Computed values

| crystal | symmetry | case | theory | remark | result |
|---|---|---|---|---|---|
| one F atom replacing one O atom in amorphous In-Ga-Zn oxide (In:Ga:Zn atomic ratio 5:1:3) | - | O site, original bond lengths 1.85 Å (Ga), 1.94 Å (Zn), 1.95 Å (Zn) | HISS | a learned potential made the glass; not checked against measurements; one site in one model; a lower form exists | Fermi level, counted upwards from the conduction band minimum, at which the ion takes two electrons and parts into a neutral O vacancy and a distant ion (charge +1) 0.85 eV |
| a 5-atom Cu cluster on Si(100)-(2×1), with one Cl on each dimer atom | - | - | r²SCAN+rVV10 | this method missed its lab check; reactions weren't searched for, so a lower one may exist | energy of a surface-bond-breaking form relative to the ground-state intact form -1.66 eV |
| reaction Sc(Me-amd)Cp2* → Sc(cyclo[CCHCHCHCH])(Me-amd)(Cp)* + H* on Al/Sc-terminated Al3Sc(111) precovered with 6.9 CH3 per nm² | - | 2.03 nm² cell, Me-amd: N,N'-dimethylacetamidinate | harmonic transition-state theory on RPBE//rev-vdW-DF2 | may be too fast, as any rise to the separated fragments isn't counted; the reactant is unbound in this method, so this means little | decadic logarithm of the forward rate coefficient in s⁻¹ at 200 °C -16.5; decadic logarithm of the forward rate coefficient in s⁻¹ at 300 °C -11.4; decadic logarithm of the forward rate coefficient in s⁻¹ at 400 °C -7.8 |
| amorphous ternary oxide containing indium and gallium in a mole ratio of 1 to 5 | - | H atom (neighbours Ga at 1.69 Å (which has 2 O), In at 1.92 Å (4 O); nearest O at 2.55 and 2.61 Å) at an O vacancy with one H 2.8 Å away (charge -1; as H on metal; the missing O was bonded to 3 Ga; the metals nearest to the vacant site are Ga at 1.5 Å, Ga at 1.7 Å, Ga at 2.2 Å, Ga at 3.2 Å and Ga at 3.3 Å) | HSE06 on r²SCAN geometries | such values missed their lab check, which had only other elements; a learned potential made the glass; metals trap two of the electrons, and in HSE06 such forms are almost never as stable as charge +1 | ²H quadrupole coupling constant C_Q 0.067 MHz; electric field gradient asymmetry parameter 0.34 |
| β-Si3N4(0001) surface with 6.0 NH2/nm² and 6.0 NH/nm² | - | reaction N-SiCl3* + NH2 → N-SiCl2(NH2)* + Cl (ligand's substitution by a radical; following N-H* + SiCl4 → N-SiCl3* + HCl; the grafted Si is bonded to one NH of the surface), lateral cell area of 1.50 nm² | transition-state theory on HSE06-D3(BJ)//r²SCAN+rVV10 with a ωB97M-V cluster correction | not checked against measurements; its electronic state is in doubt; the products lie above the transition state | log10 of the reaction rate per free site in s⁻¹ from the gas at 1 Torr and 100 °C -0.1; log10 of the reaction rate per free site in s⁻¹ from the gas at 1 Torr and 200 °C 0.4; log10 of the reaction rate per free site in s⁻¹ from the gas at 1 Torr and 300 °C 0.7; log10 of the reaction rate per free site in s⁻¹ from the gas at 1 Torr and 400 °C 0.9; log k (base 10, s⁻¹) relative to the beginning of the reaction pathway, T = 100 °C 6.1; log k (base 10, s⁻¹) relative to the beginning of the reaction pathway, T = 200 °C 7.2 |
| α-cristobalite SiO2(101) with 4.9 single silanols per nm² | - | band of the O-H stretch of OH bonded to Hf and Sn (one mode per cell) at the reacting site after the step Sn-O-H* + HfCl4 → Sn-O-HfCl3* + HCl (earlier: SnCl4 binds at O-H and loses Cl as HCl, then H2O replaces the grafted group's Cl with OH, releasing HCl (three times)), 1.6 nm² cell | rev-vdW-DF2 | such values missed their lab check in r2SCAN+rVV10; the product may have lower forms | ω_harm 3653 cm^-1 |
| wurtzite zinc oxide | P6_3mc | oxygen monovacancy (V_O), charge state q = 0 | PBEsol (partly with r²SCAN force constants) + T-matrix | not checked against measurements; a lower structure may have been missed; this charge state may not be the stable one | lowest-lying phonon scattering resonance frequency, phase-shift derived, sharp or broad 2.6 THz |
| monoclinic zirconia | P2_1/c | aluminum–germanium defect pair (Al(Zr)–Ge(Zr)), q = -1 | r²SCAN | such values missed their lab check | initial-state O 1s core-level binding energy shift relative to the pristine crystal for an atom 4.5 Å from the defect center -0.68 eV |